DFT results

Calculations on the (112) surface of Al3Ta (space group I4/mmm) (axes: 3.8 × 3.8 × 8.6 Å) with rev-vdW-DF2 (remark: not checked against measurements) yield a surface energy of 1.81 J/m^2. Calculations on the 12 O atoms (those within 4 Å of the defect) at interstitial H (charge -1; as H on metal; nearest metals In at 1.7 Å, Zn at 2.5 Å, Ga at 2.7 Å, Ga at 2.7 Å and Ga at 3.6 Å) in a-InGaZnO₄ obtained at a quenching rate of 3 K ps⁻¹ with r²SCAN (remark: not checked against measurements; a learned potential made the glass; usually not the lowest form at this charge; includes a lasting rearrangement of the glass; without the cell's charged background, about 0.2 eV higher per unit of positive charge) yield an initial-state contribution to the mean oxygen 1s binding-energy shift from the same atoms in the absence of the defect of -0.14 eV. With ωB97M-V//ωB97X-D3(BJ), we obtain for the reactant complex of the gas-phase abstraction MoOF4 + SiH3 → MoOF3 + SiH3F (doublet) (remark: not checked against measurements) an enthalpy at 298 K with respect to the infinitely separated reactants of -10.4 kJ/mol. Calculations on the gas-phase dissociative ionization e⁻ + BCl2(SMe) → BCl2⁺ + SMe + 2 e⁻ with CCSD(T)//ωB97X-D3(BJ) (remark: not checked against measurements) yield a thermochemical onset at 0 K of 11.78 eV.